DFT results

r²SCAN+rVV10 gives TiMo2Te4 (C2/m) a bulk modulus B of 71 GPa.
r2SCAN predicts that Nb3Fe2CoB (Fd-3m) has a shear modulus of elasticity of 88 GPa and a Young's modulus E of 228 GPa.
AFQMC on cohesion (with the RPA's size correction) gives Ag1 Al1 O2 (I-42d) an atomisation energy per atom calculated with AFQMC of 5.12 eV atom⁻¹ and a relative correlation contribution to the cohesive energy of 34 %.
r²SCAN+rVV10 predicts that Ir2Si3Te3 (R-3) has a net spin moment of 0.00 Bohr magnetons per atom.
r2SCAN gives Mg1 S4 Tb2 (Fd-3m) an average volume per atom of 24.9 Å3/atom.
HSE06 predicts that Ag3 N1 O3 Se1 (R3c) has an average volume per atom of 15.7 Å3/atom.
r2SCAN predicts that Y6Fe3Ni (Amm2) has a calculated energy gap of 0.00 eV.
r2SCAN gives the (311) face of Bi1 Ga1 Ge14 (F-43m) a surface energy σ of 0.92 J m⁻².
r2SCAN predicts that the (100) face of Fe1 Si1 (C2/m) has a surface energy σ of 1.76 J m⁻².
r2SCAN predicts that Mo1 Ni4 P1 (Pm) has a crystallographic density D_x of 8.78 g/cm³, a ΔE vs. competing phases of 29 meV atom⁻¹, an atomisation energy per atom of 4.89 eV atom⁻¹ and a density of states at the Fermi level of 0.67 per eV per atom.
r2SCAN predicts that Cs2 Sr1 Te2 (Ibam) has a shear modulus of elasticity of 4 GPa and a Young's modulus E of 10 GPa.
r²SCANh gives Ag1 Al2 Li1 S4 (I-4) a calculated energy gap of 3.97 eV.